Within r2SCAN meta-GGA, a neutral Pd-on-Hf antisite in HfPdCu in P4/nmm (24-atom cell, from the pure elements) is found to have a defect formation energy of 1.81 eV.

The Te_i× defect in Cu6NbWTe8 in P-4m2 (32-atom cell, from the pure elements) was studied in r2SCAN meta-GGA, where its defect formation energy equals 2.24 eV.

Within optB88-vdW, the H_i× defect in La3Ru2 in R-3c (30-atom cell, La-rich) (remark: doubtful: it includes the strain energy of another functional's geometry) is found to have a defect formation energy of 0.29 eV.

A neutral In vacancy (3-fold site) in BaPtIn5 in P4/mmm (28-atom cell, from the pure elements) was studied in HSE06 hybrid DFT (remark: doubtful: it includes the strain energy of another functional's geometry), where its defect formation energy equals 0.94 eV.

Within r²SCAN+SOC, the Vac_B× defect (site 3 of 3) in Mo2Ir3B5 in Imm2 (50-atom cell, from the pure elements) (remark: doubtful: it includes the strain energy of another functional's geometry) is found to have a defect formation energy of 2.54 eV.

The O_i× defect in La2ScFeO6 in P-1 (30-atom cell, from the pure elements) was studied in r2SCAN meta-GGA (remark: not the ground state; doubtful: it includes the strain energy of another functional's geometry), where its defect formation energy equals 1.42 eV.

The Vac_Rh× defect in Rh4ZnGe2 in P4/mmm (28-atom cell, from the pure elements) was studied in PET-OMat-S (machine-learned potential), where its defect formation energy equals 1.31 eV.

Within r2SCAN meta-GGA, a neutral O vacancy (next to 2 Si) in GeSiO4 in P2221 (24-atom cell, from the pure elements) is found to have a defect formation energy of 5.67 eV.

The Vac_Au× defect (site 3 of 4) in Au3CuSn4 in P-3m1 (48-atom cell, from the pure elements) was studied in r²SCAN+SOC (remark: doubtful: it includes the strain energy of another functional's geometry), where its defect formation energy equals 0.84 eV.

Within HSE06 hybrid DFT, a neutral Sn vacancy in YAlSn2 in P4/mmm (32-atom cell, from the pure elements) (remark: doubtful: it includes the strain energy of another functional's geometry) is found to have a defect formation energy of 0.73 eV.

Within DFT (PBEsol), the Vac_Sr× defect in SrNiH6 in R-3m (32-atom cell, from the pure elements) is found to have a defect formation energy of 7.79 eV.

Within r2SCAN meta-GGA, the C_i× defect in MgPt2Ga in P63/mmc (32-atom cell, from the pure elements) is found to have a defect formation energy of 2.66 eV.

Within DFT-LDA, a neutral O interstitial in KLi6IrO6 in R-3m (28-atom cell, from the pure elements) (remark: doubtful: it includes the strain energy of another functional's geometry) is found to have a defect formation energy of 0.24 eV.

Within DFT (PBEsol), the Vac_Mg× defect in MgZr3C2 in P63/mmc (36-atom cell, from the pure elements) is found to have a defect formation energy of 1.70 eV.

Within r²SCAN+D4, a neutral Hg-on-S antisite in HgAl2S4 in I-4 (35-atom cell, from the pure elements) (remark: doubtful: it includes the strain energy of another functional's geometry) is found to have a defect formation energy of 4.04 eV.

Within optB88-vdW, the Ga_Al× defect (site 1 of 2) in InGa5Al2Sb8 in P1 (32-atom cell, from the pure elements) (remark: doubtful: it includes the strain energy of another functional's geometry) is found to have a defect formation energy of 0.28 eV.

Within HSE06 hybrid DFT, the Vac_In× defect (site 4 of 5) in In5AlN5As in P3m1 (36-atom cell, from the pure elements) (remark: doubtful: it includes the strain energy of another functional's geometry) is found to have a defect formation energy of -0.53 eV.

The Vac_Mo× defect (next to 1 Al, 10 Mo and 3 Ti) in TiMo6Al in C2/m (24-atom cell, from the pure elements) was studied in TM (remark: doubtful: it includes the strain energy of another functional's geometry), where its defect formation energy equals 3.87 eV.

Within r²SCAN+SOC, a neutral W vacancy in WRh6Sn in P4/mmm (32-atom cell, from the pure elements) is found to have a defect formation energy of 3.74 eV.

The Vac_As× defect in CaAsP2 in P-1 (32-atom cell, from the pure elements) was studied in r²SCAN-L (remark: doubtful: it includes the strain energy of another functional's geometry), where its defect formation energy equals 1.14 eV.

Within DFT (PBEsol), the C_i× defect in ZrNiSi in Imm2 (24-atom cell, from the pure elements) is found to have a defect formation energy of 0.60 eV.

The Vac_Th× defect (next to 3 N and 1 O) in Th2NAsO in P3m1 (30-atom cell, from the pure elements) was studied in r2SCAN meta-GGA, where its defect formation energy equals 10.92 eV.

Within rVV10, the Vac_W× defect (next to 3 S and 3 Se) in W2Mo3S6Se4 in Cm (30-atom cell, from the pure elements) is found to have a defect formation energy of 5.04 eV.

Within HSE06+D3(BJ), the Vac_Zr× defect (site 1 of 3) in HfZr3S7Se in P3m1 (36-atom cell, from the pure elements) (remark: doubtful: it includes the strain energy of another functional's geometry) is found to have a defect formation energy of 7.71 eV.